Calculated properties

C8H10ClNO [P-1]; r2SCAN+D3(BJ); E_form -0.29 eV/atom
Hg3Zn2Se5 [Cm]; r²SCAN; E_form -0.47 eV/atom
MgHfO₃ [P4mm]; PBEsol; lowest zone-center optical phonon frequency (negative if imaginary) 68.58 cm^-1; direction-averaged optical dielectric constant 3.918; mean long-wavelength refractive index 1.980; birefringence (n_e − n_o) -0.012
ordered In₀.₂₅Al₀.₇₅Se [P6₃mc]; PBEsol+D3(BJ); E_form -0.54 eV/atom